Calculated properties

Task: estimate the rMS-RPBEl result for GdScSb (P4/nmm).
Answer: magnetic moment per atom 2.37 μB per atom

Q: What does DFT-HSE06 give for a vanadium-on-Al substitution in Al<sub>2</sub>O<sub>3</sub> (#60) (substituted fraction x = 1/16)?
A: The computed largest energy gap near the Fermi level is 3.420 eV, the computed HOMO-LUMO gap is 3.420 eV and the total magnetization of the cell is 2 μ_B.
As measured, undoped Al2O3 (hR10, R-3c) has a band gap of 8.7 eV (ceramic, >99% purity).

Q: What does SevenNet-0 (machine-learned potential) give for B<sub>2</sub>Ce<sub>2</sub>Pt<sub>5</sub>Rh (#139) (remark: doubtful: the cell and its end members may not have kept one structure)?
A: The E<sub>mix</sub> (ref. CeRh<sub>3</sub>B and CePt<sub>3</sub>B, both Pm-3m) is -20.53 meV atom⁻¹.

Q: What does HSE12s give for the AlInSi<sub>2</sub>Sr<sub>3</sub> (010) surface (#44) (slab thickness = 11.9 Å)?
A: The average DOS within approximately ±0.2 eV of the Fermi level is 0.368 states/eV per atom.

Task: estimate the DFT-HSE06 result for a neutral Mg vacancy (V<sub>Mg</sub>) (site 2 of 3) in Mg<sub>5</sub>Ni<sub>3</sub>O<sub>8</sub> (#166) (32 atoms/cell) (remark: doubtful: the moment doesn't fit the electron count, so bands are partly filled on this k-mesh).
Answer: computed largest energy gap near the Fermi level 3.902 eV, computed HOMO-LUMO gap 0.000 eV, total magnetization of the cell 11.5 μ_B and max. atomic spin moment m<sub>s</sub> 1.660 μ_B

Q: What does HSE12 give for the PtSr<sub>2</sub>Zn (010) surface (#11) (slab thickness = 8.8 Å)?
A: The computed band-gap energy is 0.00 eV.

Task: estimate the HISS result for the (110) surface of SrSnO3 (Cmcm) (6.1 Å film).
Answer: computed band-gap energy 4.21 eV
Experimentally, bulk SrSnO3 (Pnma) has a band gap of 4.0 eV (approximate value).

Task: estimate the rev-vdW-DF2 result for the (110) surface of TiTaMoAl (P4mm) (6.9 Å film) (remark: doubtful: it includes the strain energy of another functional's geometry).
Answer: γ<sub>surf</sub> 2.45 J m-2

Task: estimate the AK13 result for a Ge-on-In substitution (Ge<sub>In</sub>) (site 1 of 2) in In<sub>2</sub>MnO<sub>6</sub>Zn (#146) (substituted fraction x = 1/8).
Answer: total magnetization of the cell 13 μ_B and max. atomic spin moment m<sub>s</sub> 3.282 μ_B

Task: estimate the rev-vdW-DF2 result for NaZr2AsTe2 (R-3m).
Answer: average DOS within approximately ±0.4 eV of the Fermi level 0.315 states/eV per atom

Q: What does DFT-HSE06 give for Sr2BiF2 (I4/mmm)?
A: The average DOS within approximately ±0.2 eV of the Fermi level is 0.130 states/eV per atom.

Task: estimate the HSE12 result for the (100) surface of LaPdAuGe2 (P4/nmm) (6.6 Å film).
Answer: average DOS within approximately ±0.2 eV of the Fermi level 0.408 states/eV per atom

Q: What does DFT-PBEsol give for the Ir<sub>2</sub>Mo (001) surface (#141) (slab thickness = 5.8 Å)?
A: The computed band-gap energy is 0.00 eV.

Task: estimate the DFT-PBEsol result for a neutral P vacancy (V<sub>P</sub>) (9-fold site) in Ni<sub>6</sub>P<sub>4</sub>Sc (#187) (33-atom cell, chemical potentials of the pure elements).
Answer: formation enthalpy 2.41 eV

Task: estimate the HISS result for Al<sub>2</sub>CuNiRu (#107).
Answer: computed band-gap energy 0.00 eV

Q: What does v2-sregTM give for a thin film exposing the (100) face of C<sub>5</sub>Ta<sub>3</sub>V<sub>2</sub> (≈9-Å-thick layer, film plane {211} in the underlying cubic frame)?
A: The workfunction is 4.24 eV.

Q: What does PBEsol+DMFT give for ZrScCo4Al2 (P4/mmm)?
A: The largest long-lived d-shell local moment in the paramagnetic state is 0.289 μ_B, the max. d-shell μ<sub>inst</sub> is 1.414 μ_B and the quasiparticle mass renormalization is 1.573.

Task: estimate the DFT-r2SCAN result for Si<sub>3</sub>SrZn<sub>4</sub> (#123).
Answer: cell parameter a 4.330 Å and c lattice constant 7.710 Å

Q: What does DFT (LDA) give for SSnTe (#11)?
A: The average DOS within approximately ±0.4 eV of the Fermi level is 0.307 states/eV per atom.

Task: estimate the DFT-r2SCAN result for the (100) surface of Ba2In3Bi2 (C2/m) (17.3 Å film) (remark: doubtful: it includes the strain energy of another functional's geometry).
Answer: γ<sub>surf</sub> 0.36 J m-2

Task: estimate the DFT-PBEsol result for a thin film exposing the (110) face of AuMgPdY (around 12 angstroms thick, outermost gold swapped out for copper).
Answer: nearest-neighbor distance averaged over all atoms 2.773 Å, vertical distance between the top and bottom atoms 9.702 Å and substituent–host NN distance in the slab 2.662 Å

Q: What does SG4 give for the Cu<sub>5</sub>Ge (100) surface (#12) (slab thickness = 7.6 Å) (remark: doubtful: it includes the strain energy of another functional's geometry)?
A: The γ<sub>surf</sub> is 1.65 J m-2.

Q: What does DFT-r2SCAN give for a neutral Nb-on-Co antisite defect (Nb<sub>Co</sub>) in CoMoNbTi (#216) (32 atoms/cell) (remark: doubtful)?
A: The average DOS within approximately ±0.4 eV of the Fermi level is 0.674 states/eV per atom, the spin polarization around the Fermi energy is 3.32 %, the total magnetization of the cell is 2.305 μ_B and the max. atomic spin moment m<sub>s</sub> is 1.227 μ_B.

Task: estimate the DFT-HSE06 result for Cs2RuF2Br4 (I4/mmm).
Answer: magnetic moment per atom 0.22 μB per atom

Task: estimate the DFT-PBEsol result for a Pd-on-P substitution (Pd<sub>P</sub>) in Ag<sub>3</sub>PSe<sub>4</sub> (#31) (substituted fraction x = 1/4).
Answer: computed HOMO-LUMO gap 0.000 eV

Q: What does DFT-PBEsol give for Y2ZrZn3 (P-3m1)?
A: The mean atomic volume is 20.3 A^3/atom.

Q: What does DFT-PBEsol give for a Sn-on-In substitution (Sn<sub>In</sub>) in Al<sub>5</sub>As<sub>5</sub>InP (#156) (substituted fraction x = 1/4)?
A: The ΔE<sub>sub</sub> is 0.96 eV.

Task: estimate the vdW-DF2 result for Be2SnGeP4 (I-4) (remark: doubtful: it includes the strain energy of another functional's geometry).
Answer: enthalpy of formation -0.26 eV per atom

Task: estimate the r2SCAN+SOC result for an In-on-Ga substitution (In<sub>Ga</sub>) (site 1 of 3) in Au<sub>3</sub>Ga<sub>4</sub>SbSr<sub>2</sub> (#21) (substituted fraction x = 1/12).
Answer: average DOS within approximately ±0.4 eV of the Fermi level 0.362 states/eV per atom

Q: What does TM give for Ag2CdSiS3Te (Cm)?
A: The m<sub>h</sub>* (harmonic average over directions) is 0.847 m_e.

Q: What does PBEsol+DMFT give for the GaIr<sub>2</sub>Ti<sub>8</sub> (110) surface (#12) (slab thickness = 4.1 Å)?
A: The largest long-lived d-shell local moment in the paramagnetic state is 0.304 μ_B, the max. d-shell μ<sub>inst</sub> is 1.692 μ_B and the quasiparticle mass renormalization is 1.246.

Q: What does r2SCAN+rVV10 give for the Cu<sub>5</sub>Ni (10-10) surface (#164) (slab thickness = 4.3 Å) (remark: doubtful: it includes the strain energy of another functional's geometry)?
A: The γ<sub>surf</sub> is 2.20 J m-2.